We ran PET-MAD-S 1.6+D3(BJ) (machine-learned potential) on Zn2In2S2Se3 (space group P-3m1) and found that its volume is 23.1 Å3/atom.